Simulation summary

At the r2SCAN+rVV10 level, CsAuO (I4/mmm) shows an elastic constant (C11) of 51.1 GPa, an elastic constant (C12) of 21.3 GPa, an elastic constant (C13) of 15.7 GPa, an elastic constant (C33) of 59.5 GPa, an elastic constant (C44) of 5.9 GPa and an elastic constant (C66) of 15.8 GPa.

According to r2SCAN+U, Bi2MnInO6 (P1) has an elastic constant (C45) of 0.6 GPa, an elastic constant (C46) of 0.7 GPa and an elastic constant (C56) of 5.4 GPa.